Calculated properties

compound, case, method, remark, result
SiO2 on 4H-SiC(0001) and (000-1), C atom (bonded to 3 C at 1.55 to 1.57 Å; 0.5 Å from the defect's centre; 6.6 Å into the 4H-SiC from the interface at the C face (000-1) of 4H-SiC) at a Si vacancy (charge +1; spin moment 1 μB; 6.4 Å into the 4H-SiC from the interface at the C face (000-1) of 4H-SiC) in a stack, HSE06 ΔSCF, atoms' shifts narrowly missed their lab check; one small model of the interface; the mean of any spin-split line; atoms move off their sites, C 1s chemical shift relative to the same atom in the absence of the defect 2.67 eV
α-cristobalite SiO2(101) slab with single (Q3) silanols at a coverage of 4.9 nm⁻², "C atom (in C7H9O3Ru; bonded to 2 H and 2 C) of the adsorbed product of the step O-Ru(EtCp)* + O3 → O-Ru(EtCpO3)* (earlier: Ru(EtCp)(dmpd) binds at O-H and loses dmpd as Hdmpd; dmpd = 2,4-dimethylpentadienyl), adsorbed at a surface density of 0.61 × 10¹⁴ per cm²", r²SCAN ΔSCF on r²SCAN+rVV10 geometries, not checked against measurements; the product may have lower forms, core-level C 1s binding-energy shift (relative to C bonded to 2 H and 2 C in gaseous Ru(EtCp)(dmpd)) -0.13 eV; initial-state part of the C 1s shift (relative to C bonded to 2 H and 2 C in gaseous Ru(EtCp)(dmpd)) 0.42 eV; final-state (screening) part of the C 1s shift (relative to C bonded to 2 H and 2 C in gaseous Ru(EtCp)(dmpd)) -0.55 eV
bare (0001)-oriented ruthenium surface, "C atom (bonded to 3 H and Si; one of 2 alike) of intact adsorbed SiMe2Cl2, adsorbed at a surface density of 0.99 × 10¹⁴ per cm²", RPBE ΔSCF on r²SCAN+rVV10 geometries, "not checked against measurements; at best metastable, as a reacted form is lower; the hole is probably overscreened in this small cell", "core-level C 1s binding-energy shift (relative to C bonded to 3 H and Si in gaseous SiMe2Cl2, after adding the adsorbate-free surface's work function) -0.87 eV"
bare (111)-oriented palladium surface, "C atom (bonded to N and 2 C, and to Pd of the surface) of intact adsorbed aniline, adsorbed at a surface density of 0.95 × 10¹⁴ per cm²", PBEsol ΔSCF on r²SCAN+rVV10 geometries, not checked against measurements, "core-level C 1s binding-energy shift (relative to C bonded to N and 2 C in gaseous aniline, after adding the adsorbate-free surface's work function) -0.39 eV"